* gas-phase ligand-exchange reaction MoO(CH3)2Cl2 + Al(CH3)3 → MoO(CH3)3Cl + Al(CH3)2Cl: transition-state theory with Eckart tunneling on PBE0-D3(BJ)//ωB97X-D3(BJ) (ωB97X-V for some structures) (remark: not checked against measurements; overstated, as the saddle lies below the reactants) log10 of the rate constant in cm³ molecule⁻¹ s⁻¹ (100 °C, high-pressure limit) -12.8, log10 of the rate constant in cm³ molecule⁻¹ s⁻¹ (200 °C, high-pressure limit) -13.4, log10 of the rate constant in cm³ molecule⁻¹ s⁻¹ (300 °C, high-pressure limit) -13.8, log10 of the rate constant in cm³ molecule⁻¹ s⁻¹ (400 °C, high-pressure limit) -14.1
* gas-phase conversion of Ti(CH3O)2Br2 to Ti(CH3O)3Br via protonolysis by CH3OH with release of HBr: transition-state theory with Eckart tunneling on r2SCAN-D4//ωB97X-D3(BJ) (remark: the same calculation in ωB97M-V missed its lab check on rates) log10 of the rate constant in cm³ molecule⁻¹ s⁻¹ (100 °C, high-pressure limit) -14.1, log10 of the rate constant in cm³ molecule⁻¹ s⁻¹ (200 °C, high-pressure limit) -14.2, log10 of the rate constant in cm³ molecule⁻¹ s⁻¹ (300 °C, high-pressure limit) -14.3, log10 of the rate constant in cm³ molecule⁻¹ s⁻¹ (400 °C, high-pressure limit) -14.4
* gas-phase ligand exchange Rh(MeCp)(chd) + AlCl3 → Rh(chd)Cl + Al(MeCp)Cl2, chd: 1,3-cyclohexadiene: transition-state theory with Eckart tunneling on PW6B95-D3(BJ)//ωB97X-D3(BJ) (remark: not checked against measurements; in ωB97M-V at 300 °C it's limited by the products' separation, so only an upper bound; one step's saddle wasn't found in DFT; overstated, as the saddle lies below the reactants) log10 of the rate constant in cm³ molecule⁻¹ s⁻¹ (100 °C, high-pressure limit) -25.9, log10 of the rate constant in cm³ molecule⁻¹ s⁻¹ (200 °C, high-pressure limit) -22.2, log10 of the rate constant in cm³ molecule⁻¹ s⁻¹ (300 °C, high-pressure limit) -19.8, log10 of the rate constant in cm³ molecule⁻¹ s⁻¹ (400 °C, high-pressure limit) -18.1
* gas-phase insertion TaH3Cp2 + GeH2 → TaH2(GeH3)Cp2: transition-state theory with Eckart tunneling on r2SCAN-D4//ωB97X-D3(BJ) (remark: the same calculation in ωB97M-V missed its lab check on rates; in ωB97M-V at 300 °C it's limited by collisions, so only an upper bound; overstated, as the saddle lies below the reactants; may be far slower at low pressure) log10 of the rate constant in cm³ molecule⁻¹ s⁻¹ (100 °C, high-pressure limit) -9.5, log10 of the rate constant in cm³ molecule⁻¹ s⁻¹ (200 °C, high-pressure limit) -9.5, log10 of the rate constant in cm³ molecule⁻¹ s⁻¹ (300 °C, high-pressure limit) -9.5, log10 of the rate constant in cm³ molecule⁻¹ s⁻¹ (400 °C, high-pressure limit) -9.4
* gas-phase conversion of Ga(CH3)3 to Ga(CH3)2(PH2) via protonolysis by PH3 with release of CH4: transition-state theory with Eckart tunneling on ωB97M-V//ωB97X-D3(BJ) (remark: this method missed its lab check on rates) log10 of the rate constant in cm³ molecule⁻¹ s⁻¹ (100 °C, high-pressure limit) -29.5, log10 of the rate constant in cm³ molecule⁻¹ s⁻¹ (200 °C, high-pressure limit) -26.2, log10 of the rate constant in cm³ molecule⁻¹ s⁻¹ (300 °C, high-pressure limit) -23.9, log10 of the rate constant in cm³ molecule⁻¹ s⁻¹ (400 °C, high-pressure limit) -22.2
* gas-phase protolysis MoO2(acac)2 + CH3CH(CH3)OH → MoO2(CH3CH(CH3)O)(acac) + Hacac, Hacac: acetylacetone (enol), acac: acetylacetonate: transition-state theory with Eckart tunneling on PBE0-D3(BJ)//ωB97X-D3(BJ) (remark: the same calculation in ωB97M-V missed its lab check on rates; overstated, as the saddle lies below the reactants) log10 of the rate constant in cm³ molecule⁻¹ s⁻¹ (100 °C, high-pressure limit) -13.2, log10 of the rate constant in cm³ molecule⁻¹ s⁻¹ (200 °C, high-pressure limit) -13.8, log10 of the rate constant in cm³ molecule⁻¹ s⁻¹ (300 °C, high-pressure limit) -14.2, log10 of the rate constant in cm³ molecule⁻¹ s⁻¹ (400 °C, high-pressure limit) -14.4
* gas-phase conversion of SiClF(CH3)2 to SiClF2CH3 via protonolysis by HF with release of CH4: transition-state theory with Eckart tunneling on CCSD(T)//ωB97X-D3(BJ) (remark: the same calculation in ωB97M-V missed its lab check on rates) log10 of the rate constant in cm³ molecule⁻¹ s⁻¹ (100 °C, high-pressure limit) -35.4, log10 of the rate constant in cm³ molecule⁻¹ s⁻¹ (200 °C, high-pressure limit) -30.8, log10 of the rate constant in cm³ molecule⁻¹ s⁻¹ (300 °C, high-pressure limit) -27.8, log10 of the rate constant in cm³ molecule⁻¹ s⁻¹ (400 °C, high-pressure limit) -25.6
* gas-phase reaction MoOCl4 + Si(OCH3)(OSiH3)3 → Mo(OSi(OSiH3)3)(CH3O)Cl4, second reactant: a molecular model of a methoxy group; surface modeled: silica: transition-state theory with Eckart tunneling on PBE0-D3(BJ)//ωB97X-D3(BJ) (ωB97X-V for some structures) (remark: not checked against measurements) log10 of the rate constant in cm³ molecule⁻¹ s⁻¹ (100 °C, high-pressure limit) -25.8, log10 of the rate constant in cm³ molecule⁻¹ s⁻¹ (200 °C, high-pressure limit) -24.0, log10 of the rate constant in cm³ molecule⁻¹ s⁻¹ (300 °C, high-pressure limit) -22.8, log10 of the rate constant in cm³ molecule⁻¹ s⁻¹ (400 °C, high-pressure limit) -21.9
* the gas-phase oxidative addition NbCp(CO)3 + SiH2Cl2 → Nb(SiH2Cl)CpCl(CO)3: transition-state theory with Eckart tunneling on PW6B95-D3(BJ)//ωB97X-D3(BJ) (remark: the same calculation in ωB97M-V missed its lab check on rates; part of the path wasn't followed, so the barrier may be higher; overstated, as the saddle lies below the reactants; may be far slower at low pressure) log10 of the rate constant in cm³ molecule⁻¹ s⁻¹ (100 °C, high-pressure limit) -12.1, log10 of the rate constant in cm³ molecule⁻¹ s⁻¹ (200 °C, high-pressure limit) -12.9, log10 of the rate constant in cm³ molecule⁻¹ s⁻¹ (300 °C, high-pressure limit) -13.4, log10 of the rate constant in cm³ molecule⁻¹ s⁻¹ (400 °C, high-pressure limit) -13.7
* the gas-phase ligand exchange Ir(CH3)3F3 + Al(CH3)3 → Ir(CH3)4F2 + Al(CH3)2F: transition-state theory with Eckart tunneling on PW6B95-D3(BJ)//ωB97X-D3(BJ) (remark: not checked against measurements; part of the path wasn't followed, so the barrier may be higher; overstated, as the saddle lies below the reactants; the pair may be trapped as a complex; strong spin-orbit coupling is left out) log10 of the rate constant in cm³ molecule⁻¹ s⁻¹ (100 °C, high-pressure limit) -9.5, log10 of the rate constant in cm³ molecule⁻¹ s⁻¹ (200 °C, high-pressure limit) -9.5, log10 of the rate constant in cm³ molecule⁻¹ s⁻¹ (300 °C, high-pressure limit) -9.9, log10 of the rate constant in cm³ molecule⁻¹ s⁻¹ (400 °C, high-pressure limit) -10.5
* homogeneous gas reaction CoH(PF3)4 + H → Co(PF3)4 + H2 (abstraction by H): transition-state theory with Eckart tunneling on ωB97M-V//ωB97X-D3(BJ) (remark: not checked against measurements; in ωB97M-V at 300 °C it's limited by collisions, so only an upper bound; part of the path wasn't followed, so the barrier may be higher; overstated, as the saddle lies below the reactants) log10 of the rate constant in cm³ molecule⁻¹ s⁻¹ (100 °C, high-pressure limit) -8.7, log10 of the rate constant in cm³ molecule⁻¹ s⁻¹ (200 °C, high-pressure limit) -8.6, log10 of the rate constant in cm³ molecule⁻¹ s⁻¹ (300 °C, high-pressure limit) -8.6, log10 of the rate constant in cm³ molecule⁻¹ s⁻¹ (400 °C, high-pressure limit) -8.5
* the gas-phase silylation V(N(CH3)2)4 + SiH4 → V(N(CH3)2)3(SiH3) + HN(CH3)2: transition-state theory with Eckart tunneling on ωB97M-V//ωB97X-D3(BJ) (remark: not checked against measurements) log10 of the rate constant in cm³ molecule⁻¹ s⁻¹ (100 °C, high-pressure limit) -31.3, log10 of the rate constant in cm³ molecule⁻¹ s⁻¹ (200 °C, high-pressure limit) -27.2, log10 of the rate constant in cm³ molecule⁻¹ s⁻¹ (300 °C, high-pressure limit) -24.5, log10 of the rate constant in cm³ molecule⁻¹ s⁻¹ (400 °C, high-pressure limit) -22.5
* gas-phase ligand exchange Sc(MeCp)3 + AlCl3 → Sc(MeCp)2Cl + Al(MeCp)Cl2: transition-state theory with Eckart tunneling on r2SCAN-D4//ωB97X-D3(BJ) (remark: not checked against measurements; in ωB97M-V at 300 °C it's limited by collisions, so only an upper bound; overstated, as the saddle lies below the reactants) log10 of the rate constant in cm³ molecule⁻¹ s⁻¹ (100 °C, high-pressure limit) -9.6, log10 of the rate constant in cm³ molecule⁻¹ s⁻¹ (200 °C, high-pressure limit) -9.6, log10 of the rate constant in cm³ molecule⁻¹ s⁻¹ (300 °C, high-pressure limit) -9.6, log10 of the rate constant in cm³ molecule⁻¹ s⁻¹ (400 °C, high-pressure limit) -9.6
* abstraction reaction Ta(CH3)3Cl2 + OH → Ta(CH2)(CH3)2Cl2 + H2O in the gas phase: transition-state theory with Eckart tunneling on PW6B95-D3(BJ)//ωB97X-D3(BJ) (remark: not checked against measurements; overstated, as the saddle lies below the reactants; the pair may be trapped as a complex) log10 of the rate constant in cm³ molecule⁻¹ s⁻¹ (100 °C, high-pressure limit) -9.7, log10 of the rate constant in cm³ molecule⁻¹ s⁻¹ (200 °C, high-pressure limit) -10.2, log10 of the rate constant in cm³ molecule⁻¹ s⁻¹ (300 °C, high-pressure limit) -10.6, log10 of the rate constant in cm³ molecule⁻¹ s⁻¹ (400 °C, high-pressure limit) -10.8
* the gas-phase ligand exchange VOCl3 + SiH(CH3)3 → VH(O)Cl2 + SiCl(CH3)3: transition-state theory with Eckart tunneling on CCSD(T)//ωB97X-D3(BJ) (remark: not checked against measurements; its basis overbinds saddles with such heavy atoms, so the barrier is probably too low) log10 of the rate constant in cm³ molecule⁻¹ s⁻¹ (100 °C, high-pressure limit) -25.5, log10 of the rate constant in cm³ molecule⁻¹ s⁻¹ (200 °C, high-pressure limit) -23.3, log10 of the rate constant in cm³ molecule⁻¹ s⁻¹ (300 °C, high-pressure limit) -21.8, log10 of the rate constant in cm³ molecule⁻¹ s⁻¹ (400 °C, high-pressure limit) -20.7
* gas-phase conversion of Sb(N(CH3)2)3 to Sb(N(CH3)2)2(SiH3) by SiH4 with elimination of HN(CH3)2: transition-state theory with Eckart tunneling on ωB97M-V//ωB97X-D3(BJ) (remark: not checked against measurements) log10 of the rate constant in cm³ molecule⁻¹ s⁻¹ (100 °C, high-pressure limit) -30.0, log10 of the rate constant in cm³ molecule⁻¹ s⁻¹ (200 °C, high-pressure limit) -26.3, log10 of the rate constant in cm³ molecule⁻¹ s⁻¹ (300 °C, high-pressure limit) -23.9, log10 of the rate constant in cm³ molecule⁻¹ s⁻¹ (400 °C, high-pressure limit) -22.2
* gas-phase Cp protonolysis RuEtCp(CO)2 + PH3 → Ru(C2H5)(PH2)(CO)2 + CpH: transition-state theory with Eckart tunneling on PW6B95-D3(BJ)//ωB97X-D3(BJ) (remark: the same calculation in ωB97M-V missed its lab check on rates) log10 of the rate constant in cm³ molecule⁻¹ s⁻¹ (100 °C, high-pressure limit) -33.6, log10 of the rate constant in cm³ molecule⁻¹ s⁻¹ (200 °C, high-pressure limit) -29.3, log10 of the rate constant in cm³ molecule⁻¹ s⁻¹ (300 °C, high-pressure limit) -26.6, log10 of the rate constant in cm³ molecule⁻¹ s⁻¹ (400 °C, high-pressure limit) -24.6
* gas-phase conversion of Hf(CH3O)2(NH2)2 to Hf(CH3O)(NH2)3 via protonolysis by NH3 with release of CH3OH: transition-state theory with Eckart tunneling on ωB97M-V//ωB97X-D3(BJ) (remark: this method missed its lab check on rates) log10 of the rate constant in cm³ molecule⁻¹ s⁻¹ (100 °C, high-pressure limit) -19.1, log10 of the rate constant in cm³ molecule⁻¹ s⁻¹ (200 °C, high-pressure limit) -17.3, log10 of the rate constant in cm³ molecule⁻¹ s⁻¹ (300 °C, high-pressure limit) -16.5, log10 of the rate constant in cm³ molecule⁻¹ s⁻¹ (400 °C, high-pressure limit) -16.1
* gas-phase conversion of TaCl5 to Ta(CH3CH2O)Cl4 via protonolysis by CH3CH2OH with release of HCl: transition-state theory with Eckart tunneling on PBE0-D3(BJ)//ωB97X-D3(BJ) (remark: the same calculation in ωB97M-V missed its lab check on rates; overstated, as the saddle lies below the reactants) log10 of the rate constant in cm³ molecule⁻¹ s⁻¹ (100 °C, high-pressure limit) -13.0, log10 of the rate constant in cm³ molecule⁻¹ s⁻¹ (200 °C, high-pressure limit) -13.3, log10 of the rate constant in cm³ molecule⁻¹ s⁻¹ (300 °C, high-pressure limit) -13.5, log10 of the rate constant in cm³ molecule⁻¹ s⁻¹ (400 °C, high-pressure limit) -13.6
* gas-phase insertion pathway from Sn(CH3)4 + GeH2 to Sn(GeH2CH3)(CH3)3: transition-state theory with Eckart tunneling on PBE0-D3(BJ)//ωB97X-D3(BJ) (remark: the same calculation in ωB97M-V missed its lab check on rates; may be far slower at low pressure) log10 of the rate constant in cm³ molecule⁻¹ s⁻¹ (100 °C, high-pressure limit) -13.4, log10 of the rate constant in cm³ molecule⁻¹ s⁻¹ (200 °C, high-pressure limit) -13.4, log10 of the rate constant in cm³ molecule⁻¹ s⁻¹ (300 °C, high-pressure limit) -13.4, log10 of the rate constant in cm³ molecule⁻¹ s⁻¹ (400 °C, high-pressure limit) -13.4
* the gas-phase insertion Pt(CH3)2(CO)2 + SiCl2 → Pt(SiCl2CH3)(CH3)(CO)2: transition-state theory with Eckart tunneling on PW6B95-D3(BJ)//ωB97X-D3(BJ) (remark: the same calculation in ωB97M-V missed its lab check on rates; overstated, as the saddle lies below the reactants; may be far slower at low pressure) log10 of the rate constant in cm³ molecule⁻¹ s⁻¹ (100 °C, high-pressure limit) -13.8, log10 of the rate constant in cm³ molecule⁻¹ s⁻¹ (200 °C, high-pressure limit) -14.2, log10 of the rate constant in cm³ molecule⁻¹ s⁻¹ (300 °C, high-pressure limit) -14.4, log10 of the rate constant in cm³ molecule⁻¹ s⁻¹ (400 °C, high-pressure limit) -14.5
* gas-phase conversion of Ru(NH2)Cl3 to Ru(NH2)2Cl2 via protonolysis by NH3 with release of HCl: transition-state theory with Eckart tunneling on CCSD(T)//ωB97X-D3(BJ) (remark: the same calculation in ωB97M-V missed its lab check on rates; the pair may be trapped as a complex; its basis overbinds saddles with such heavy atoms, so the barrier is probably too low) log10 of the rate constant in cm³ molecule⁻¹ s⁻¹ (100 °C, high-pressure limit) -15.0, log10 of the rate constant in cm³ molecule⁻¹ s⁻¹ (200 °C, high-pressure limit) -14.7, log10 of the rate constant in cm³ molecule⁻¹ s⁻¹ (300 °C, high-pressure limit) -14.5, log10 of the rate constant in cm³ molecule⁻¹ s⁻¹ (400 °C, high-pressure limit) -14.3
* InCp + HCl → InCl + CpH (gas phase): transition-state theory with Eckart tunneling on r2SCAN-D4//ωB97X-D3(BJ) (remark: the same calculation in ωB97M-V missed its lab check on rates) log10 of the rate constant in cm³ molecule⁻¹ s⁻¹ (100 °C, high-pressure limit) -15.6, log10 of the rate constant in cm³ molecule⁻¹ s⁻¹ (200 °C, high-pressure limit) -15.0, log10 of the rate constant in cm³ molecule⁻¹ s⁻¹ (300 °C, high-pressure limit) -14.6, log10 of the rate constant in cm³ molecule⁻¹ s⁻¹ (400 °C, high-pressure limit) -14.2
* gas-phase oxidative addition of Si2H6 to Pt(CH3)2(CO)2 to form Pt(SiH3)2(CH3)2(CO)2: transition-state theory with Eckart tunneling on r2SCAN-D4//ωB97X-D3(BJ) (remark: the same calculation in ωB97M-V missed its lab check on rates; may be far slower at low pressure) log10 of the rate constant in cm³ molecule⁻¹ s⁻¹ (100 °C, high-pressure limit) -27.4, log10 of the rate constant in cm³ molecule⁻¹ s⁻¹ (200 °C, high-pressure limit) -24.8, log10 of the rate constant in cm³ molecule⁻¹ s⁻¹ (300 °C, high-pressure limit) -23.1, log10 of the rate constant in cm³ molecule⁻¹ s⁻¹ (400 °C, high-pressure limit) -21.9
* gas-phase conversion of SiBr2Cl2 to SiBrCl3 via protonolysis by HCl with release of HBr: transition-state theory with Eckart tunneling on ωB97M-V//ωB97X-D3(BJ) (remark: this method missed its lab check on rates) log10 of the rate constant in cm³ molecule⁻¹ s⁻¹ (100 °C, high-pressure limit) -36.6, log10 of the rate constant in cm³ molecule⁻¹ s⁻¹ (200 °C, high-pressure limit) -31.6, log10 of the rate constant in cm³ molecule⁻¹ s⁻¹ (300 °C, high-pressure limit) -28.4, log10 of the rate constant in cm³ molecule⁻¹ s⁻¹ (400 °C, high-pressure limit) -26.0
* gas-phase conversion of Sn(CH3)4 to Sn(CH3S)(CH3)3 via protonolysis by CH3SH with release of CH4: transition-state theory with Eckart tunneling on ωB97M-V//ωB97X-D3(BJ) (remark: this method missed its lab check on rates) log10 of the rate constant in cm³ molecule⁻¹ s⁻¹ (100 °C, high-pressure limit) -36.4, log10 of the rate constant in cm³ molecule⁻¹ s⁻¹ (200 °C, high-pressure limit) -31.7, log10 of the rate constant in cm³ molecule⁻¹ s⁻¹ (300 °C, high-pressure limit) -28.6, log10 of the rate constant in cm³ molecule⁻¹ s⁻¹ (400 °C, high-pressure limit) -26.3
* gas-phase insertion pathway from MoBr4 + SiF2 to Mo(SiBrF2)Br3: transition-state theory with Eckart tunneling on r2SCAN-D4//ωB97X-D3(BJ) (remark: the same calculation in ωB97M-V missed its lab check on rates; in ωB97M-V at 300 °C it's limited by collisions, so only an upper bound; a lower saddle may exist; overstated, as the saddle lies below the reactants; may be far slower at low pressure) log10 of the rate constant in cm³ molecule⁻¹ s⁻¹ (100 °C, high-pressure limit) -9.5, log10 of the rate constant in cm³ molecule⁻¹ s⁻¹ (200 °C, high-pressure limit) -9.5, log10 of the rate constant in cm³ molecule⁻¹ s⁻¹ (300 °C, high-pressure limit) -9.4, log10 of the rate constant in cm³ molecule⁻¹ s⁻¹ (400 °C, high-pressure limit) -9.4
* gas-phase ligand-exchange reaction RuCl4 + SiH(CH3)3 → RuHCl3 + SiCl(CH3)3: transition-state theory with Eckart tunneling on r2SCAN-D4//ωB97X-D3(BJ) (remark: not checked against measurements; a ground state's spin is unsure) log10 of the rate constant in cm³ molecule⁻¹ s⁻¹ (100 °C, high-pressure limit) -19.1, log10 of the rate constant in cm³ molecule⁻¹ s⁻¹ (200 °C, high-pressure limit) -18.1, log10 of the rate constant in cm³ molecule⁻¹ s⁻¹ (300 °C, high-pressure limit) -17.5, log10 of the rate constant in cm³ molecule⁻¹ s⁻¹ (400 °C, high-pressure limit) -17.0